Computed values

K2Ni3S4 (space group Fddd) by r2SCAN meta-GGA => κL (avg., isotopically pure, 300 K, r2SCAN-BTE) 2.24 W/mK, four-phonon scattering rate of heat-carrying phonons normalized to their total rate at 300 K (Boltzmann equation, r2SCAN functional) 18 %
LiVWO6 (space group R3) by r2SCAN+rVV10 => magnetic moment 0.0 μ_B/atom
Cu2SiS3 (space group Imm2) by a calculation of effective masses (r2SCAN on HSE06's structure, without spin-orbit coupling) => splitting between the spin-up and spin-down valence band maxima 0.00 eV, larger of the average electron and hole effective masses in r2SCAN 1.09 mₑ
NaTe (space group P6_3/mmc) by r2SCAN+rVV10 => cell volume per atom 32 A^3/atom
La3SbO7 (space group Cmcm) by r2SCAN meta-GGA => electronic part of the relative permittivity (εel) 4.18, lowest optical phonon frequency ω_opt(Γ) 43 cm^-1, highest zone-centre vibrational frequency including the LO shift 725 cm^-1, mean polar phonon frequency 64 cm^-1
TiSnO4 (space group Cmmm) by a symmetry test for piezoelectricity => max. harvester FoM e31,f²/ε 0.0 GPa, hydrostatic piezoelectric strain constant 0.0 pC/N, maximum shear-mode piezoelectric charge coefficient 0.0 pC/N, highest piezoelectric coupling k² for thickness-shear vibration 0.0 %
La2NH (space group R-3m) by r2SCAN meta-GGA => magnetic moment 0.0 μ_B/atom
BaMgH4 (space group Cmcm) by r2SCAN+rVV10 => ΔEf -0.5 eV atom⁻¹
KAlF4 (potassium tetrafluoroaluminate) (space group P-62m) by r2SCAN meta-GGA => ΔEf -3.6 eV atom⁻¹
CuAu-ordered copper aluminum diselenide by HSE06 hybrid DFT => ΔEf -0.8 eV atom⁻¹
NaMgH3 (sodium magnesium hydride) (space group Pnma) by HSE06 hybrid DFT => theoretical direct gap Eg^dir 4.58 eV
Cs2ZrSnTe4 (space group P2/c) by r2SCAN+rVV10 => mass per unit volume 5.42 g/cc, formation energy ΔEcp relative to the most competing phases 9 meV/atom, E_coh 3.64 eV atom⁻¹
KBaRu4As4 (space group Cmmm) by r2SCAN, for the best-conducting or the mean polarisation => lowest plasmon energy (best-conducting or mean polarization) 12.96 eV
KNa2BP2 (space group Pnnm) by r2SCAN meta-GGA => ε_elec from r2SCAN 4.29
Ba2AgF7 (space group C2/m) by G0W0@r2SCAN, before the exciton => theoretical QP gap Eg (G₀W₀, no e–h interaction) 4.19 eV
KNa2Ag2Cl5 (space group I4/mmm) by r2SCAN meta-GGA => formation energy ΔEcp relative to the most competing phases 38 meV/atom
BaBrO2(ClO2) (space group Cm) by HSE06, on the structure from r2SCAN, of the electrons alone, at long wavelengths => birefringence at the HSE06 level 0.285, refractive index n (HSE06) 1.729
IrCuGaAl (space group Cmme) by r2SCAN meta-GGA => cell volume per atom 13 A^3/atom
Li2TiGe2B2O10 (space group C2) by r2SCAN meta-GGA => ΔEf -2.4 eV atom⁻¹
Tl3SeI (space group R-3) by r2SCAN+rVV10 => cell volume per atom 35 A^3/atom
NiAs-type nickel bismuthide by DFT (PBE) => magnetic moment 0.0 μ_B/atom
Sr2CoO3 (space group C2/m) by r2SCAN meta-GGA => mh* along the heaviest direction 22.59 mₑ, energy separation between the highest and second-highest valence bands at the VBM k-point 0.11 eV, smallest splitting between the lowest and next conduction bands near the conduction band minimum 0.64 eV, closest approach in energy of the top valence band to the next lower band around the VBM 0.01 eV
CsZr2Se4 (space group P2_1/m) by r2SCAN+rVV10, from the Fermi surface => mean plasma frequency 2.49 eV
RbSr2LaF8 (space group I4/mmm), temperature: 300, mass of: Rb, mass: 204.0 by Boltzmann equation in PET-MAD, on a structure that the potential relaxed and DFT didn't, with Rb's mass set to 204 => coherence fraction κC/κL at 300 K (MLIP, BTE, one element's mass changed) 10 %, Γ_4ph/Γ_total of heat-carrying modes (300 K, MLIP-based BTE, modified mass for one element) 6 %, κ-weighted median phonon MFP at 300 K with mass substitution on one element (Boltzmann transport, ML force field) 34.8 nm
KCuThSe3 (space group Cmcm), gap: HSE06, wavelength: 589, thickness: 500 by r2SCAN with independent particles and HSE06's gap, where absorption reaches 1 per μm (remark: by direct transitions alone, 0.44 eV above the indirect gap) => photon energy at which the absorption coefficient reaches 1 μm⁻¹ 2.96 eV
BaMg2Pb2 (space group P4/nmm) by r2SCAN meta-GGA => mass per unit volume 6.52 g/cc, formation energy ΔEcp relative to the most competing phases -36 meV/atom, E_coh 2.73 eV atom⁻¹, D(EF) 0.24 per eV per atom; vs experiment: density = 6.5 g/cm³ (CaBe2Ge2 type, measured density)
SrPb2I6 (space group P-31m) by r2SCAN meta-GGA => electronic part of the relative permittivity (εel) 4.73
ThOS (thorium oxysulfide) (space group P4/nmm) by r2SCAN+rVV10 => mass per unit volume 8.77 g/cc, formation energy ΔEcp relative to the most competing phases -120 meV/atom, E_coh 7.53 eV atom⁻¹; vs experiment: density = 8.78 g/cm³ (tetragonal)
Ba3NbCuAs4 (space group P21/m) by HSE06 hybrid DFT => ΔEf -1.0 eV atom⁻¹
Li4ReRhSi2 (space group R3m) by r2SCAN meta-GGA => magnetic moment 0.0 μ_B/atom
CuPtAsS2 (space group Cmc2_1) by HSE06 hybrid DFT => theoretical direct gap Eg^dir 1.09 eV
PbCN2 (lead cyanamide) (space group Pnma) by r2SCAN meta-GGA => electronic part of the relative permittivity (εel) 5.75